Computed values

Task: estimate the rev-vdW-DF2 result for HfZrW4O16 (C2/m).
Answer: computed band gap 3.5 eV

Task: estimate the r²SCAN result for Sc4RuCu2Ga (R-3m).
Answer: computed band gap 0.0 eV

Task: estimate the HSE result for the (010) face of Zn3In (Cmcm) (12.6 Å film).
Answer: computed band gap 0.0 eV

Task: estimate the HSE06+D3 result for a sheet of CaMgP2Se6 (R3) (2 layers).
Answer: computed band gap 3.2 eV

Task: estimate the BLYP result for the (100) face of BaSrSi (Pnma) (8.4 Å film).
Answer: computed band gap 0.0 eV

Q: What does mBEEF give for MoSi2-type Ti2Pd (I4/mmm)?
A: The computed band gap is 0.0 eV.

Task: estimate the vdW-DF3-opt2 result for a sheet of CaPb2O2Cl2 (C2/m) (1 layer).
Answer: computed band gap 3.1 eV

Q: What does HSE give for ordered In0.8Al0.2P0.6Sb0.4 (I-4m2)?
A: The computed band gap is 0.9 eV.